Compound	Space group	System	Theory	Remark	Result
NbW3	P4/mmm	+3% shear strain between [100] and [001]	PET-OMAD-S (machine-learned potential)	-	strain energy per atom 4.366 meV/atom; shear component of the stress tensor 2.909 GPa
CoPtNi	Imm2	uniaxial strain ∥ [100]: +1.5%	CHGNet 0.3.0 (machine-learned potential)	-	strain energy per atom 1.064 meV/atom; axial stress under uniaxial loading (tensile positive) 1.788 GPa
SnGe3O8	P2	uniaxial [001] strain of +2%, laterally clamped	optB88-vdW	-	strain energy per atom 4.389 meV/atom; axial stress under uniaxial loading (tensile positive) 6.691 GPa
Sb2Se3	Pnma	uniaxial [010] strain of +3%, laterally clamped	PET-MAD-S 1.6+D3(BJ) (machine-learned potential)	-	strain energy per atom 5.015 meV/atom; axial stress under uniaxial loading (tensile positive) 1.867 GPa
GaAlAsP	Pm	uniaxial strain ∥ [010]: -3%	PET-MAD-S 1.6 (machine-learned potential)	-	strain energy per atom 7.182 meV/atom; axial stress under uniaxial loading (tensile positive) -3.655 GPa
Zn4S3Se	P3m1	biaxially strained by +1% in the (0001) plane	Stillinger-Weber (force field)	-	strain energy per atom 1.582 meV/atom; mean in-plane stress σ∥ (positive = tensile) 1.239 GPa
GeSb2S4	R3m	uniaxial strain ∥ [11-20]: +1.5%	rev-vdW-DF2	-	strain energy per atom 1.001 meV/atom; axial stress under uniaxial loading (tensile positive) 0.968 GPa
Mn2AuZn	P4/mmm	-1% uniaxial strain along [110]	SevenNet-l3i5 (machine-learned potential)	doubtful: it relaxed to a cell whose proportions differ from the given one's by over 8%	strain energy per atom 0.489 meV/atom; axial stress under uniaxial loading (tensile positive) -0.985 GPa
BaSiO3	Amm2	biaxially strained by -1% in the (001) plane	DFT-PBEsol	doubtful	strain energy per atom 2.330 meV/atom
In3AlN4	R3m	biaxially strained by -2% in the (10-10) plane	GFN1-xTB (tight binding)	-	strain energy per atom 5.554 meV/atom; mean in-plane stress σ∥ (positive = tensile) -2.721 GPa
NiSe	P4_2/mmc	uniaxial strain ∥ [001]: -1.5%	PET-OMat-S (machine-learned potential)	-	strain energy per atom 1.384 meV/atom; axial stress under uniaxial loading (tensile positive) -1.535 GPa
Zr2PtNiSi4	Pm	+2% biaxial strain in the (001) plane, other dimensions held	PET-OMat-S (machine-learned potential)	-	strain energy per atom 11.95 meV/atom; mean in-plane stress σ∥ (positive = tensile) 5.876 GPa
BiSbSeTe2	-	sheet, -1% biaxial strain in its plane	DFT-PBE	-	strain energy per atom 1.486 meV/atom; avg. in-plane σ2D (tension > 0) -0.762 N/m
TiPt3Si4	Pm	biaxially strained by -1.5% in the (001) plane	DFT-PBE	-	strain energy per atom 5.069 meV/atom; mean in-plane stress σ∥ (positive = tensile) -3.581 GPa
β-Si3N4	P63/m	+1% uniaxial strain along [1-100]	PET-OMat-S (machine-learned potential)	-	strain energy per atom 1.014 meV/atom; axial stress under uniaxial loading (tensile positive) 3.141 GPa
ScTaO4	Cmmm	-3.6% biaxial strain in the (001) plane	MACE-MPA-0 (machine-learned potential)	-	strain energy per atom 36.58 meV/atom; mean in-plane stress σ∥ (positive = tensile) -14.00 GPa